{"formula": "OH-terminated amorphous SiO2 (4.1 OH nm⁻²)", "case": "reaction [C5H9O2]* + Mo(CO)6 → [C5H9O2]Mo(CO)5* + CO at a full inhibitor layer of pivalic acid (bound by tBuCOOH + OH* → C5H9O2* + H2O; 2.8 per nm²), 1.45 nm² surface unit cell", "xc": "HSE06-D3(BJ)//r2SCAN+rVV10", "remark": "not checked against measurements; one patch of a glass that a learned potential made; the slab has a lower form", "transition-state energy (relative to the separated reactants) [eV]": 0.90, "activation barrier (from the adsorbed state) [eV]": 1.47, "reaction energy (from the separated reactants to the adsorbed products) [eV]": 0.57, "reaction energy (from the separated reactants to the separated products) [eV]": 0.54}